r2SCAN+rVV10 gives La6MnTe2 [No. 189] a volume of 31.9 Å³ per atom.